Calculated properties

formula  case  method  remark  result
V_O–S complex near the a-SiO2/a-InGaZnO4 interface, model 2  1.7 Å deep in a-SiO2, measured from interface 1  HISS  one site in one model; the same calculation in HSE06 missed its lab check  transition level above valence band of amorphous InGaZnO4 (+2/0) 1.89 eV
missing O atom with N added, near the boundary of amorphous Al2O3 on amorphous InGaZnO4  2.5 Å deep in a-InGaZnO4, measured from interface 2  TASK  one site in one model; a metastable level in HSE06; the glass itself may hold the carrier; includes a wider rearrangement of the stack; the same calculation in HSE06 missed its lab check  transition level above valence band of amorphous InGaZnO4 (0/-1) 0.61 eV